| crystal | system | functional | remark | reaction enthalpy at 298 K [eV] |
|---|---|---|---|---|
| the reaction Mo(CH2CHCHCH2)3(g) + 3 chd(g) → Mo(s) + 3 cyclo[CH2CH2CH2CH2CHCH](g) + 3 CH2CHCCH(g) | chd: 1,3-cyclohexadiene | ωB97M-V with measured sublimation enthalpies | this method missed its lab check | 1.35 |
| reaction Ir(EtCp)(chd)(g) + 69/2 O3(g) → Ir(s) + 13 CO2(g) + 69/2 O2(g) + 17/2 H2O(g) | chd: 1,3-cyclohexadiene | CCSD(T) with measured sublimation enthalpies | - | -127.84 |
| the reaction Rh(acac)(CO)2(g) + 5/2 H2(g) → Rh(s) + 4 CO(g) + 3 CH4(g) | acac: acetylacetonate | CCSD(T) with measured sublimation enthalpies | - | -0.34 |
| the reaction 2 Ni(PF3)4(g) + SiH3N(CH3)2(g) → Ni2Si(s) + 8 PF3(g) + CH3NCH2(g) + 2 H2(g) | - | ωB97M(2) with measured sublimation enthalpies and rev-vdW-DF2's formation energy of the solid | the same calculation in ωB97M-V missed its lab check | 7.08 |